Within r²SCAN + T-matrix and Boltzmann transport, Fe$_{\mathrm{i}}$ in zinc-blende GaAs (F$\bar{4}$3m, cubic) (charge +1, 3 unpaired electrons, no free-carrier scattering, 1e20 defects/cm³) (remark: this method missed its lab check on dopants that give free carriers; the defect's scattering is probably a little low; leaves out scattering by the defect's spin or reorientation) is found to have an average rate of phonon scattering by defects at 0.5 THz of 0.065 ns⁻¹, an average rate of phonon scattering by defects at 1 THz of 2.6 ns⁻¹, an average rate of phonon scattering by defects at 1.5 THz of 140 ns⁻¹, an average rate of phonon scattering by defects at 2 THz of 48 ns⁻¹, an average rate of phonon scattering by defects at 3 THz of 49 ns⁻¹ and an average rate of phonon scattering by defects at 4 THz of 19 ns⁻¹. Nb$_{\mathrm{C}}$ in 4H-SiC (4H polytype, quasi-cubic (k) C site, charge +2, 1 unpaired electron, Nb relaxed off the site, no free-carrier scattering, 1e20 defects/cm³) was studied in PBEsol (partly with r²SCAN force constants) + T-matrix and Boltzmann transport (remark: the same calculation in r2SCAN missed its lab check on dopants that give free carriers; the defect's scattering is probably a little low; leaves out scattering by the defect's spin or reorientation; from a small supercell, whose images affect the defect strongly), where its average rate of phonon scattering by defects at 2 THz equals 1.4 ns⁻¹, its average rate of phonon scattering by defects at 3 THz equals 13 ns⁻¹, its average rate of phonon scattering by defects at 4 THz equals 270 ns⁻¹, its average rate of phonon scattering by defects at 6 THz equals 180 ns⁻¹, its average rate of phonon scattering by defects at 8 THz equals 210 ns⁻¹ and its average rate of phonon scattering by defects at 12 THz equals 230 ns⁻¹. Within PBEsol (partly with r²SCAN force constants) + T-matrix and Boltzmann transport, Te$_{\mathrm{Si}}$ in diamond cubic Si (charge +1, 1 unpaired electron, no free-carrier scattering, 1e20 defects/cm³) (remark: the same calculation in r2SCAN missed its lab check on dopants that give free carriers; leaves out scattering by the defect's spin or reorientation; from a small supercell, whose images affect the defect strongly; sensitive to a small gap between the defect's levels) is found to have an average rate of phonon scattering by defects at 1 THz of 0.80 ns⁻¹, an average rate of phonon scattering by defects at 1.5 THz of 8.2 ns⁻¹, an average rate of phonon scattering by defects at 2 THz of 220 ns⁻¹, an average rate of phonon scattering by defects at 3 THz of 81 ns⁻¹, an average rate of phonon scattering by defects at 4 THz of 83 ns⁻¹ and an average rate of phonon scattering by defects at 6 THz of 93 ns⁻¹. S$_{\mathrm{O}}$ in sapphire (Al$_{2}$O$_{3}$) (neutral, 1e20 defects/cm³) was studied in HSE06 (partly with r²SCAN force constants) + T-matrix and Boltzmann transport (remark: the same calculation in r2SCAN missed its lab check), where its average rate of phonon scattering by defects at 2 THz equals 0.34 ns⁻¹, its average rate of phonon scattering by defects at 3 THz equals 1.9 ns⁻¹, its average rate of phonon scattering by defects at 4 THz equals 7.6 ns⁻¹, its average rate of phonon scattering by defects at 6 THz equals 140 ns⁻¹, its average rate of phonon scattering by defects at 8 THz equals 150 ns⁻¹ and its average rate of phonon scattering by defects at 12 THz equals 160 ns⁻¹. A Bi dopant on an Al site in w-AlN (N_defect = 1E+20 cm-3, zero defect charge) was studied in r²SCAN + T-matrix and Boltzmann transport (remark: this method missed its lab check), where its average rate of phonon scattering by defects at 2 THz equals 110 ns⁻¹, its average rate of phonon scattering by defects at 3 THz equals 170 ns⁻¹, its average rate of phonon scattering by defects at 4 THz equals 74 ns⁻¹, its average rate of phonon scattering by defects at 6 THz equals 89 ns⁻¹, its average rate of phonon scattering by defects at 8 THz equals 130 ns⁻¹ and its average rate of phonon scattering by defects at 12 THz equals 120 ns⁻¹. S$_{\mathrm{C}}$ in cubic diamond (C) (charge +2, no free-carrier scattering, 1e20 defects/cm³) was studied in PBEsol (partly with r²SCAN force constants) + T-matrix and Boltzmann transport (remark: the same calculation in r2SCAN missed its lab check on dopants that give free carriers; from a small supercell, whose images affect the defect strongly), where its average rate of phonon scattering by defects at 4 THz equals 0.16 ns⁻¹, its average rate of phonon scattering by defects at 6 THz equals 0.94 ns⁻¹, its average rate of phonon scattering by defects at 8 THz equals 3.9 ns⁻¹, its average rate of phonon scattering by defects at 12 THz equals 78 ns⁻¹, its average rate of phonon scattering by defects at 16 THz equals 130 ns⁻¹ and its average rate of phonon scattering by defects at 24 THz equals 67 ns⁻¹. Within PBEsol (partly with r²SCAN force constants) + T-matrix and Boltzmann transport, Te$_{\mathrm{Ge}}$ in diamond-cubic Ge (charge +2, no free-carrier scattering, 1e20 defects/cm³) (remark: the same calculation in r2SCAN missed its lab check on dopants that give free carriers; from a small supercell, whose images affect the defect strongly; the host's gap nearly or wholly closes in this functional) is found to have an average rate of phonon scattering by defects at 0.5 THz of 0.025 ns⁻¹, an average rate of phonon scattering by defects at 1 THz of 0.60 ns⁻¹, an average rate of phonon scattering by defects at 1.5 THz of 11 ns⁻¹, an average rate of phonon scattering by defects at 2 THz of 43 ns⁻¹, an average rate of phonon scattering by defects at 3 THz of 24 ns⁻¹ and an average rate of phonon scattering by defects at 4 THz of 25 ns⁻¹. C$_{\mathrm{O}}$ in monoclinic Ga$_{2}$O$_{3}$ (threefold (two tetrahedral Ga neighbors) O site, charge +4, C relaxed off the site, like an interstitial beside a vacancy, no free-carrier scattering, 1e20 defects/cm³) was studied in r²SCAN + T-matrix and Boltzmann transport (remark: this method missed its lab check on dopants that give free carriers; the defect's scattering is probably a little low; the longest shear waves are probably too slow; rough, as a distortion around the defect is nearly unstable), where its average rate of phonon scattering by defects at 1 THz equals 12 ns⁻¹. Interstitial Ni in BN (F-43m) (charge +2, 2 unpaired electrons, no free-carrier scattering, 1e20 defects/cm³) was studied in PBEsol (partly with r²SCAN force constants) + T-matrix and Boltzmann transport (remark: the same calculation in r2SCAN missed its lab check on dopants that give free carriers; the defect's scattering is probably a little low; leaves out scattering by the defect's spin or reorientation; rough, as a distortion around the defect is nearly unstable), where its average rate of phonon scattering by defects at 3 THz equals 2.8 ns⁻¹, its average rate of phonon scattering by defects at 4 THz equals 12 ns⁻¹, its average rate of phonon scattering by defects at 6 THz equals 270 ns⁻¹, its average rate of phonon scattering by defects at 8 THz equals 430 ns⁻¹, its average rate of phonon scattering by defects at 12 THz equals 260 ns⁻¹ and its average rate of phonon scattering by defects at 16 THz equals 150 ns⁻¹. Within PBEsol (partly with r²SCAN force constants) + T-matrix and Boltzmann transport, Cr$_{\mathrm{Ge}}$ in zinc-blende GeSi (F$\bar{4}$3m, cubic) (ordered model, neutral, 2 unpaired electrons, 1e20 defects/cm³) (remark: the same calculation in r2SCAN missed its lab check; leaves out scattering by the defect's spin or reorientation; from a small supercell, whose images affect the defect strongly; the real, disordered material conducts heat much less well) is found to have an average rate of phonon scattering by defects at 0.5 THz of 0.047 ns⁻¹, an average rate of phonon scattering by defects at 1 THz of 0.83 ns⁻¹, an average rate of phonon scattering by defects at 1.5 THz of 5.4 ns⁻¹, an average rate of phonon scattering by defects at 2 THz of 35 ns⁻¹, an average rate of phonon scattering by defects at 3 THz of 71 ns⁻¹ and an average rate of phonon scattering by defects at 4 THz of 61 ns⁻¹. Vanadium substituting for Zn in wurtzite ZnO (charge +3, no free-carrier scattering, 1e20 defects/cm³) was studied in PBEsol (partly with r²SCAN force constants) + T-matrix and Boltzmann transport (remark: the same calculation in r2SCAN missed its lab check on dopants that give free carriers; the defect's scattering is probably a little low), where its average rate of phonon scattering by defects at 1.5 THz equals 4.9 ns⁻¹, its average rate of phonon scattering by defects at 2 THz equals 25 ns⁻¹, its average rate of phonon scattering by defects at 3 THz equals 120 ns⁻¹ and its average rate of phonon scattering by defects at 4 THz equals 110 ns⁻¹. Within r²SCAN + T-matrix and Boltzmann transport, H$_{\mathrm{i}}$ in beta-Si$_{3}$N$_{4}$ (P6$_{3}$/m, hexagonal) (charge +1, no free-carrier scattering, 1e20 defects/cm³) (remark: this method missed its lab check on dopants that give free carriers; the defect's scattering is probably a little low; this method makes the pure crystal's conductivity far too high) is found to have an average rate of phonon scattering by defects at 2 THz of 0.070 ns⁻¹, an average rate of phonon scattering by defects at 3 THz of 0.44 ns⁻¹, an average rate of phonon scattering by defects at 4 THz of 1.4 ns⁻¹, an average rate of phonon scattering by defects at 6 THz of 9.4 ns⁻¹, an average rate of phonon scattering by defects at 8 THz of 15 ns⁻¹ and an average rate of phonon scattering by defects at 12 THz of 36 ns⁻¹.